Within TPSS, aluminum at the iridium position (Al_{Ir}) in IrO2 (iridium oxide) [No. 136] (1 in every 8 substituted) (remark: doubtful: it includes the strain energy of another functional's geometry) is found to have a ΔE_sub of -5.79 eV. Within DFT (PBEsol), platinum at the nickel position (Pt_{Ni}) in MoNiP [No. 189] (1 in every 9 substituted) is found to have a ΔE_sub of 0.92 eV. Arsenic at the selenium position (As_{Se}) in PtSeTe [No. 156] (1 in every 9 substituted) was studied in PET-OMat-S (machine-learned potential) (remark: doubtful: it includes the strain energy of another functional's geometry), where its ΔE_sub equals 0.27 eV. Phosphorus at the selenium position (P_{Se}) (next to 3 Ta) in TaMoSe4 [No. 187] (1 in every 16 substituted) was studied in PET-MAD-S 1.6 (machine-learned potential) (remark: doubtful: it includes the strain energy of another functional's geometry), where its ΔE_sub equals 1.12 eV. Within PET-MAD-S 1.6 (machine-learned potential), aluminum at the silicon position (Al_{Si}) (next to 3 Mo, 5 Si and 2 W) in W2MoSi6 [No. 12] (1 in every 18 substituted) is found to have a ΔE_sub of -0.02 eV. Within MACE-MPA-0 (machine-learned potential), Al substituting for Ge in TiGeSi [F222] (1 in 12) is found to have a ΔE_sub of 0.03 eV. Lead at the indium position (Pb_{In}) in CuPt-type In0.5Ga0.5As (1 in every 7 substituted) was studied in revPBE (remark: doubtful: it includes the strain energy of another functional's geometry), where its ΔE_sub equals 0.94 eV. Within optB88-vdW, zinc at the gallium position (Zn_{Ga}) in GaBP2 [No. 160] (+1% equibiaxial strain in (0001) ∥ cubic {111}, replacing 1 in every 7) (remark: doubtful: it includes the strain energy of another functional's geometry) is found to have a ΔE_sub of 0.50 eV. Antimony at the bismuth position (Sb_{Bi}) in C15 CsBi2 (1 in every 16 substituted) was studied in DFT (PBE), where its ΔE_sub equals 0.10 eV. P substituting for S (site 2 of 3) in wurtzite-stannite Cu2CdGeS4 [Pmn21] (1 in 16) was studied in DFT (PBE), where its ΔE_sub equals 1.12 eV. Within PET-OMAD-S+D3(BJ) (machine-learned potential), phosphorus at the carbon position (P_{C}) (site 1 of 2) in SiC (silicon carbide) [No. 36] (biaxial ε∥ = +2% on (11-20), doping level 1/16) is found to have a ΔE_sub of 1.16 eV. Within r2SCAN meta-GGA, silicon at the antimony position (Si_{Sb}) (site 2 of 5) in ordered In0.2Al0.8Sb [No. 8] (1 in every 15 substituted) (remark: doubtful) is found to have a ΔE_sub of 1.30 eV.